| formula | space group | case | expt. | functional | remark | result |
|---|---|---|---|---|---|---|
| intermetallic TiMoZn$_{4}$ | P4/mmm | - | - | GGA-PBEsol | - | lowest q = 0 optical phonon frequency ν$_{opt}$ (minus sign if imaginary) 80.73 cm-1; phonon-limited in-plane resistivity ρ$_{ab}$ at room temperature 14.42 uOhm cm; phonon-limited resistivity along the c axis at room temperature 51.54 uOhm cm; e-ph coupling constant 0.442; electron mean free path at room temperature 8.573 nm |
| AgAl4 | R-3m | +2% uniaxial strain along [11-20], other dimensions held | - | r²SCAN | without LO-TO splitting | highest Γ-point phonon frequency 334 cm-1 |
| Cd$_{2}$Al$_{2}$Se$_{3}$Te$_{2}$ | P-3m1 | on the lattice of Mg2Al2Se3Te2 | - | HSE06+D3 | without LO-TO splitting | highest Γ-point phonon frequency 478 cm-1 |
| CsNa$_{2}$SbSeS$_{3}$ | Cm | - | - | r²SCAN | - | formation energy from the elements -1.01 eV/atom |
| tantalum arsenide (TaAs) | I4$_{1}$md | - | - | HSE | - | calculated band gap 0.00 eV |
| β-cristobalite SiO2 | I-42d | +1% uniaxial strain along [110] | unstrained SiO2 (quartz, P3121): refractive index 1.55 (rounded); unstrained SiO2 (α-quartz, P3121): exciton binding energy 0.6 eV (single crystal, approximate, absorption edge minus first exciton peak) | HSE06+BSE | - | binding energy E$_{b}$ of the lowest-energy direct exciton 1.318 eV; n at 589 nm including e–h interaction 1.532 |
| intermetallic LaHfCu$_{2}$ | P4/mmm | - | - | HSE | without LO-TO splitting | highest Γ-point phonon frequency 157 cm-1 |
| kesterite CdAg$_{2}$SnS$_{4}$ | - | - | - | PET-OMat-S (machine-learned potential) | - | elastic constant C$_{44}$ 20.67 GPa; isotropic Poisson ratio (VRH) 0.366; longitudinal wave velocity of the polycrystalline aggregate 3.838 km s⁻¹; shear sound speed (polycrystalline) 1.767 km s⁻¹; Debye characteristic temperature from elastic data 202.0 K |
| anatase (titania) | - | +1.5% uniaxial strain along [100] | - | r2SCAN+D3(BJ) | - | E(ε) − E(0) 1.996 meV/atom; σ$_{uniaxial}$ (tensile > 0) 3.779 GPa |
| calcium magnesium thallium chloride (CaMgTl$_{2}$Cl$_{6}$) | R-3 | - | - | MACE-MPA-0 (machine-learned potential) | - | formation energy from the elements -1.80 eV/atom |
| intermetallic HfRhPtIn | I-4m2 | - | - | HSE | doubtful: it includes the strain energy of another functional's geometry | formation energy from the elements -1.00 eV/atom |
| ordered W$_{2.5}$Mo$_{0.5}$Si | P-4m2 | - | - | PET-MAD-S 1.6 (machine-learned potential) | - | modulus of rigidity (Hill average) 151.9 GPa; Young's modulus E in the Hill approximation 378.0 GPa; elastic constant C$_{11}$ 503.3 GPa; elastic constant C$_{12}$ 117.1 GPa; elastic constant C$_{13}$ 119.7 GPa; elastic constant C$_{33}$ 494.4 GPa |